Q: What does PBEsol give for Ti3Ag2 [I4/mmm, tetragonal]?
A: The D(E) averaged from about 0.4 eV below to about 0.4 eV above EF is 1.120 states/eV per atom.